PBE0-D3(BJ)//ωB97X-D3(BJ) run on the gas-phase dissociative ionization e⁻ + PdCpF → PdCp⁺ + F + 2 e⁻ (remark: not checked against measurements; a ground state's spin is unsure) finished: minimum energy thermochemically required for the reaction at 0 K = 10.55 eV
r²SCAN-D4/SMD//B3LYP-D4 run on the aqueous cleavage of the Ge-Si bond of Ge(SiH3)(OH)2-SiH3 (a cluster model of SiGe) by F⁻, 4 further explicit waters, etchant at 1 mol/L, associative path (remark: this method missed its lab check; ωB97M-V's barriers for Ge and SiGe are far above those from measured etch rates) finished: Gibbs energy of activation at 25 °C taken as the largest increase from the reactants or any preceding minimum = 115.7 kJ/mol, per-bond log10 TST rate (rate in s⁻¹) for 1 M etchant at T = 25 °C = -7.5
HISS run on α-Al2O3 (space group No. 167), interstitial Ru atom (Ru_i), total spin moment of 1 μB in the +3 charge state and 0 μB in the +2 charge state, with a metastable structure in the +2 charge state (remark: such values missed their lab check) finished: ΔE_rel at q = +3, initial geometry q = +2 = 1.14 eV, dimensionless Huang–Rhys coupling constant S for the defect relaxing in charge state +3 from its charge +2 geometry = 13, effective phonon energy at charge +3, +3/+2 configuration coordinate = 79 meV, ΔE_rel at q = +2, initial geometry q = +3 = 1.16 eV, dimensionless Huang–Rhys coupling constant S for the defect relaxing in charge state +2 from its charge +3 geometry = 13, effective phonon energy at charge +2, +3/+2 configuration coordinate = 80 meV
DD-r²SCAN run on diamond cubic Si (space group Fd-3m), Ga on Si's site next to interstitial C, net spin 0 μB at charge +1 and 1 μB at charge 0, in a metastable form at charge +1 (remark: one charge would lose its carrier to a band; such values missed their lab check) finished: ΔE_rel at q = +1, initial geometry q = 0 = 0.05 eV, dimensionless Huang–Rhys coupling constant S for the defect relaxing in charge state +1 from its charge 0 geometry = 1.8, effective phonon energy at charge +1, +1/0 configuration coordinate = 25 meV, ΔE_rel at q = 0, initial geometry q = +1 = 0.05 eV, dimensionless Huang–Rhys coupling constant S for the defect relaxing in charge state 0 from its charge +1 geometry = 1.9, effective phonon energy at charge 0, +1/0 configuration coordinate = 26 meV
CCSD(T)//ωB97X-D3(BJ) run on gas-phase oxygen atom transfer (OAT) reaction of MoI4 with N2O forming MoOI4 and N2 (remark: the same calculation in ωB97M-V missed its lab check on transition metals' reaction enthalpies) finished: ΔH_rxn at 298 K = -277.9 kJ/mol
scalar-relativistic r²SCAN run on B–Os pair (neutral atoms, isolated), lowest state identified, negative values mean the osmium end is negative finished: dipole moment at a separation of 1.1 Å = 1.79 D, dipole moment at a separation of 1.2 Å = 2.24 D, dipole moment at a separation of 1.3 Å = 2.51 D, dipole moment at a separation of 1.4 Å = 2.62 D, dipole moment at a separation of 1.5 Å = 2.18 D
transition-state theory with Eckart tunneling on PW6B95-D3(BJ)//ωB97X-D3(BJ) run on gas-phase silylation reaction Al(CH3)3 + SiHCl3 → Al(SiCl3)(CH3)2 + CH4 (remark: not checked against measurements) finished: log₁₀ of the second-order rate constant (cm³ molecule⁻¹ s⁻¹) in the infinite-pressure limit at 100 °C = -29.1, log₁₀ of the second-order rate constant (cm³ molecule⁻¹ s⁻¹) in the infinite-pressure limit at 200 °C = -26.1, log₁₀ of the second-order rate constant (cm³ molecule⁻¹ s⁻¹) in the infinite-pressure limit at 300 °C = -24.1, log₁₀ of the second-order rate constant (cm³ molecule⁻¹ s⁻¹) in the infinite-pressure limit at 400 °C = -22.6
PBEsol on rescaled r²SCAN geometries run on Mo (space group Im-3m), free-standing 1.1 nm thick (100) film, 7 atomic layers, with 10.1 F atoms/nm² adsorbed in an ordered layer on the top face, 300 K, current along [011] (remark: not checked against measurements) finished: ballistic conductance normalised to width = 12.3 G₀/nm, ballistic Landauer conductance per cross-sectional area G/A = 0.873 ×10¹⁵ S/m², ratio of ballistic conductance per cross-sectional area to that of the bulk = 0.707, conductivity relative to bulk at the same constant relaxation time = 0.354
HSE06 run on wurtzite CdSe, P substitutional on Se (PSe) (remark: spin-orbit coupling matters here, and is left out; a charge may not be stable; a lower state may be missing; not checked against measurements) finished: trap level E_t − E_v (3+/+) = 0.16 eV, trap depth E_c − E_t (3+/+) = 1.43 eV
rev-vdW-DF2 run on Pt(CH3)2_ad → Pt(CH2)(CH3)_ad + H_ad on PtSi (011) (Si-terminated, axes b < a < c) (remark: this method missed its lab check; a pose with a barely broken bond is lower) finished: reaction barrier measured from the adsorbed reactant = 1.53 eV
r2SCAN run on beta-Ga2O3 (space group C2/m), C on O's site next to C on O's site, charge -2, on the O site with 3 Ga at 1.84 to 1.94 Å (remark: such values missed their lab check) finished: average change in oxygen 1s binding energy from its perfect-crystal value for 4 atoms 2.8 Å from the defect center (initial-state approximation) = -1.29 eV, average change in oxygen 1s binding energy from its perfect-crystal value for 4 atoms 3.4 Å from the defect center (initial-state approximation) = -0.89 eV
LDA on r²SCAN+rVV10 geometries run on (0001)-cut slab of B4 (wurtzite, P63mc) AlN with 2 cationic layers and vacuum on both sides, 2×2 cell, with 3 × (OH⁻ added on the positive face and H⁺ added on the negative face) per 33 Å² cell, faces named by its polarization as cut (remark: not checked against measurements; the film left that phase as it relaxed, and what it became depends on the search; the phase may yet survive in DFT) finished: surface excess energy per unit area relative to the parent crystal and gaseous H2O at 0 K, averaged over both sides = -0.332 J/m^2, formation energy from bulk wurtzite (P63mc) and free H2O molecules at 0 K = -172.7 meV per cation
LAK on r²SCAN geometries run on amorphous multicomponent oxide with In, Ga and Zn cations in a mole ratio of 5:1:3, O atom (bonded to 1 In, 1 Ga and 2 Zn; 2.97 Å from the defect) at interstitial H (charge +1; as a hydroxyl; nearest metals Zn at 2.3 Å, Zn at 2.6 Å, In at 2.6 Å, In at 2.6 Å and Ga at 2.8 Å) (remark: such values missed their lab check; a learned potential made the glass) finished: nuclear quadrupole coupling constant C_Q of ¹⁷O = -1.72 MHz
RPBE//rev-vdW-DF2 run on adsorbed NH layer on Mo–N-terminated β-phase Mo2N(001), simulation cell of 1.08 nm² in the surface plane (remark: not checked against measurements; the surface itself rearranges) finished: average formation energy per adsorbed species at 9.3 per square nanometre, relative to NH3 and H2 in the gas phase = 0.44 eV, average formation energy per adsorbed species at 11.1 per square nanometre, relative to NH3 and H2 in the gas phase = 0.58 eV
PBEsol + Kubo-Greenwood run on TiSi2 (space group No. 70), random vacancies on the Si sublattice, Si-site fraction 4%, overall site fraction 2.9/100, no phonons, direction-averaged (remark: not checked against measurements) finished: residual resistivity ρ_0 = 64.4 μΩ·cm, residual resistivity per unit defect concentration = 23 μΩ cm per % of sites
r²SCAN+rVV10 run on gaseous trifluoroacetylacetone (enol) (Htfac), O atom (bonded to C; accepting an H bond from O), one molecule in free space finished: O-C bond distance = 1.24 Å, length of the hydrogen bond accepted from oxygen, measured between H and the acceptor = 1.55 Å
HSE06 on r²SCAN geometries run on indium-doped 4H-SiC (P6_3mc) containing 3.0×10²¹ cm⁻³ of substitutional In_C (6.25% of that sublattice), neutral dopants periodically arranged on hexagonal sites (4 Si neighbors, symmetry 3m), undoped lattice constants from r2SCAN, SOC omitted (remark: not checked against measurements; another form is close in energy, and other methods may prefer it) finished: calculated mean energy of the third-lowest minority-spin impurity band in the gap (above the valence band edge) = 2.98 eV, calculated bottom of the third-lowest minority-spin impurity band in the gap (above the valence band edge) = 2.53 eV, calculated top of the third-lowest minority-spin impurity band in the gap (above the valence band edge) = 3.66 eV, filling of the third-lowest minority-spin impurity band in the gap = 22 %, share on In of the third-lowest minority-spin impurity band in the gap = 30 %, share on In's neighbors of the third-lowest minority-spin impurity band in the gap = 27 %
r²SCAN+rVV10//rev-vdW-DF2 run on the reaction 2 Co(acac)2(g) + 1/2 Si2Cl6(g) + 31/2 H2(g) → Co2Si(s) + 10 C2H4(g) + 3 HCl(g) + 8 H2O(g), acac: acetylacetonate (remark: this method missed its lab check, putting depositions too far uphill) finished: E_elec(products) − E_elec(reactants) = 2.64 eV, ΔG at 200 °C with each gas at 1 bar = 0.13 eV, ΔG at 300 °C with each gas at 1 bar = -0.74 eV, ΔG at 400 °C with each gas at 1 bar = -1.55 eV
HSE06 on r²SCAN geometries run on amorphous multicomponent oxide with In, Ga and Zn cations in a mole ratio of 1:1:4, Zn atom (neighbours O at 1.98, 1.98 and 1.99 Å; nearest metal Ga at 2.90 Å; 1.92 Å from the defect) at an O vacancy holding one H (charge 0; as H on metal; the missing O was bonded to 1 Ga and 2 Zn; nearest metals Ga at 1.8 Å, Zn at 1.9 Å, Zn at 2.1 Å, Zn at 3.2 Å and Zn at 3.2 Å) (remark: not checked against measurements; a learned potential made the glass; the isotropic part lacks core polarization; this form is never the stable one in HSE06) finished: ⁶⁷Zn Fermi contact coupling constant = 113 MHz, ⁶⁷Zn hyperfine tensor eigenvalue closest to zero = 105 MHz, intermediate-magnitude principal value of the ⁶⁷Zn hyperfine tensor = 107 MHz, principal value of A(⁶⁷Zn) with the largest magnitude = 126 MHz
optB88-vdW on rev-vdW-DF2 geometries run on uncoated Cu2O(111) substrate, ordered monolayer of the carboxylic acid C7H6O2 (R-COOH → RCOO* + H*, R = phenyl, H* on a surface anion), grafting density 4.84 molecules/nm², 3 per simulation cell (remark: this kind of calculation missed its lab check; such changes were mostly too negative; a non-stoichiometric surface may be more stable; not every molecule is bonded to the surface; protons moved, so the layer isn't quite the equation's product; includes a rearrangement of the surface) finished: ΔΦ (vacuum level shift, no band bending) = -1.71 eV
PBE0-D3(BJ)//ωB97X-D3(BJ) run on gaseous Hf(SiMe3)Cl3, name: trichloro(trimethylsilyl)hafnium (remark: not checked against measurements) finished: vertical IP = 8.47 eV, adiabatic ionization energy (AIE) = 7.78 eV, vertical electron affinity EA_v = 0.75 eV, electron affinity E(optimized neutral) − E(optimized anion) = 1.09 eV, vertical detachment energy of the anion = 1.82 eV
HSE06 on r²SCAN geometries run on InGaZnO4 in the amorphous state, In atom (neighbours O at 2.14, 2.17, 2.18, 2.22, 2.28 and 2.36 Å; nearest metal Zn at 3.12 Å; 5.7 Å from the defect) at an O vacancy (charge +1; the missing O was bonded to 3 In and 1 Ga; nearest metals In at 2.0 Å, In at 2.1 Å, In at 2.4 Å, Ga at 2.4 Å and Ga at 2.9 Å) (remark: not checked against measurements; a learned potential made the glass; this method's Ga and In couplings were 30 to 70% too small in two measured radicals; the isotropic part lacks core polarization; this form is never the stable one in HSE06) finished: isotropic hyperfine interaction with the indium-115 nucleus = 72.8 MHz, principal ¹¹⁵In hyperfine coupling constant of least magnitude = 69.7 MHz, principal ¹¹⁵In hyperfine coupling constant of intermediate magnitude = 69.9 MHz, principal value of A(¹¹⁵In) with the largest magnitude = 78.8 MHz
r²SCAN on r²SCAN+rVV10 geometries run on α-cristobalite SiO2(101) with 4.9 Q³ silanols/nm², O atom (in a molecule with no bond to the surface; bonded to H and S; donating an H bond to O) of intact adsorbed MeSO3H, surface coverage 0.61 nm⁻² finished: net Bader charge of the oxygen atom in the ground state = -1.32 e, O Bader charge (core-hole state, incl. hole charge) = -0.84 e, core-hole-induced increase in the adsorbate's Bader electron count (overestimates CT) = 0.10
PBE0-D3(BJ) run on the gas-phase reaction Ta(NMe2) → Ta + NMe2 finished: Ta-N bond distance to the departing ligand in the reactant complex = 1.917 Å, cumulative Wiberg-Mayer bond order of the leaving ligand to the remaining fragment = 1.31, relaxed force constant (1/compliance constant) of the scissile bond = 423 N/m, QTAIM charge of the leaving ligand in the reactant = -0.48 e, unrelaxed electronic dissociation energy = 361 kJ/mol